Calculated properties

| compound | symmetry | system | method | formation enthalpy [eV per atom] |
|---|---|---|---|---|
| ordered In0.75Ga0.25Se | Pm, No. 6 | free-standing 2D crystal, number of layers: 1 | MACE-MPA-0+D3(BJ) (machine-learned potential) | -0.46 |